Simulation summary

Compound & Symmetry & System & Theory & E$_{vac}$ − E$_{VBM}$ [eV] \\
\hline
TlK$_2$Br$_3$ (010) & Immm, orthorhombic & d$_{slab}$ = 9.8 Å & HSE06 hybrid DFT & 6.22 \\